DFT results

We ran r2SCAN+D3(BJ) on trigonal SSeSn2Te2 (space group P3m1) and found that its density of states within about 0.2 eV of the Fermi level is 0.177 states/eV per atom.
We ran PBEsol on rhombohedral BaGaNiSr (space group R3m) (P = 2 GPa) and found that its lowest optical phonon at the zone centre (negative if imaginary) is 56.80 cm⁻¹.
When trigonal Al2AsGaP2 (space group P3m1) (+2.25% (0001) biaxial strain) is calculated with r²SCAN, the computed band gap is 1.63 eV.
We ran PBEsol on orthorhombic CuSn5 (space group Cmmm) (in the AgSn5 lattice) and found that its lowest optical phonon at the zone centre (negative if imaginary) is -62.65 cm⁻¹.